DFT results

bare m-ZrO$_2$(-111) surface, Cl atom (bonded to 3 Zr of the surface) of the adsorbed product of the step SiCl3* → SiCl2* + Cl* (earlier: Si2Cl6 dissociates at its bond to SiCl3; SiCl3 = trichlorosilyl), adsorbed at an areal density of 0.75/nm² | r2SCAN+rVV10 (remark: the product may have lower forms) | min. Cl-Zr bond length (to surface) 2.62 Å | longest adsorbate–surface Cl–Zr bond 2.99 Å | vertical distance above the highest heavy atom of the adsorbate-free surface 0.4 Å